First-principles data

We ran PBEsol on r²SCAN geometries on dissolved Ta in CuAl2 (I4/mcm) (rich limits set by the pure elements or spontaneous vacancies, ignoring other compounds) (remark: the same calculation in r2SCAN missed its lab check) and found that its equilibrium activation energy of diffusion by Al vacancies, from its most stable site (Cu-rich) is 1.98 eV and its equilibrium activation energy of diffusion by Al vacancies, from its most stable site (Al-rich) is 2.24 eV.
We ran r2SCAN on Zn in solid solution in TiAl3 (I4/mmm) (rich limits set by the pure elements or spontaneous vacancies, ignoring other compounds) (remark: this method missed its lab check; this route is in doubt) and found that its equilibrium activation energy of diffusion by Al vacancies, from its most stable site (Ti-rich) is 2.94 eV and its equilibrium activation energy of diffusion by Al vacancies, from its most stable site (Al-rich) is 3.51 eV.
When La in solid solution in Al3Sc (Pm-3m) (rich limits set by the pure elements or spontaneous vacancies, ignoring other compounds) is calculated with r2SCAN (remark: this method missed its lab check), the equilibrium activation energy of diffusion by Al vacancies, from its most stable site (Al-rich) is 5.94 eV and the equilibrium activation energy of diffusion by Al vacancies, from its most stable site (Sc-rich) is 2.66 eV.